Calculated properties

## cubic perovskite NaOsO3
r²SCAN results
net spin moment: 0.00 μB per atom

## NaPaPt4 (space group F-43m)
r²SCAN results
net spin moment: 0.00 μB per atom

## Au2Se (space group Pn-3m)
r²SCAN results
net spin moment: 0.00 μB per atom

## Ba2SrAsN (space group Cmcm)
HSE results
net spin moment: 0.00 μB per atom

## Os5Ir4C (space group P-6m2)
r²SCAN results
net spin moment: 0.00 μB per atom

## titanium monoselenide (TiSe) (space group P6_3/mmc)
GGA-PBEsol results
net spin moment: 0.00 μB per atom

## LaScZr (space group P-6m2)
r²SCAN results
net spin moment: 0.00 μB per atom

## CsIBr2 (space group R-3m)
r2SCAN+rVV10 results
net spin moment: 0.00 μB per atom

## CsYCdTe3 (space group Cmcm)
r2SCAN+rVV10 results
net spin moment: 0.00 μB per atom

## barium orthotellurate (Ba3TeO6) (space group P2_1/c)
r²SCAN results
net spin moment: 0.00 μB per atom

## Er2LuHg6 (space group P-3m1)
r²SCAN results
remark: 4f moments left out
net spin moment: 0.00 μB per atom

## RbK(BrO3)2 (space group R3m)
r²SCAN results
net spin moment: 0.00 μB per atom

## RhAsO (space group Pca21)
r2SCAN+rVV10 results
net spin moment: 0.00 μB per atom

## Ta3N4 (space group Amm2)
r²SCAN results
net spin moment: 0.00 μB per atom

## Cs2RbTlF6 (space group Fm-3m)
r²SCAN results
net spin moment: 0.00 μB per atom

## NdYSbTe3 (space group Pmm2)
r²SCAN results
remark: 4f moments left out
net spin moment: 0.00 μB per atom

## thorium(IV) phosphide (Th3P4) (space group I-43d)
r2SCAN+rVV10 results
net spin moment: 0.00 μB per atom

## BiMgTe2I (space group C2/m)
r²SCAN results
net spin moment: 0.00 μB per atom

## Li8B18O (space group P-3m1)
r²SCAN results
net spin moment: 0.00 μB per atom

## CaCo2O4 (space group P2/m)
r2SCAN+U results
net spin moment: 0.00 μB per atom

## Ru2MnSb (space group Fm-3m)
r²SCAN results
net spin moment: 0.00 μB per atom

## BaPb2Bi2Sb2 (space group R-3m)
r2SCAN+rVV10 results
net spin moment: 0.00 μB per atom

## Pb3BiCuSnTe6 (space group P6_3)
GGA-PBEsol results
net spin moment: 0.00 μB per atom

## Sr4YbS5 (space group I4/m)
r²SCAN results
net spin moment: 0.00 μB per atom